Simulation summary

Crystal & Symmetry & Functional & DMC correction to E_coh [eV per atom] \\
\hline
Sc2CBr2 & P-3m1 & diffusion Monte Carlo on cohesion (with LDA's fixed nodes, against r²SCAN+rVV10) & -0.19 \\
ScY7O12 & R-3, #148 & diffusion Monte Carlo on cohesion (with LDA's fixed nodes, against r²SCAN) & 0.09 \\